crystal & system & theory & remark & ionization potential change ΔI compared with the bare slab (bulk valence band top to vacuum level, both faces averaged) [eV] \\
\hline
free-standing ZrO$_{2}$ slab (parent phase: polar orthorhombic Pca21, orientation: (111), cation layers: 5) & P along [001], double-sided H$_{2}$O adsorption (3 per face) with 1 H⁺ removed at P+ and re-adsorbed at P−, all per 46 Å² cell & one-shot HSE06 on r²SCAN+rVV10 orbitals and geometries & not checked against measurements; sensitive to the arrangement of H & -1.42 \\
t-Hf$_{0.5}$Zr$_{0.5}$O$_{2}$ (101) slab in vacuum (P42/nmc, 5 cation layers) & hkl relative to a 3.6 Å × 3.6 Å × 5.2 Å cell, alternating Hf and Zr cation planes, each surface covered with 3 NH$_{3}$ per 45 Å² cell & one-shot HSE06 on r²SCAN+rVV10 orbitals and geometries & not checked against measurements; it may have no barrier to the lower form; some molecules are loosely bound and turn easily; sensitive to the arrangement of H; only metastable & -1.82 \\
free-standing HfO$_{2}$ slab (parent phase: polar orthorhombic Pca21, orientation: (111), cation layers: 5) & polar axis ∥ c, double-sided H$_{2}$O adsorption at 2 per 45 Å² per face & one-shot HSE06 on r²SCAN+rVV10 orbitals and geometries & not checked against measurements; sensitive to the arrangement of H & -0.16 \\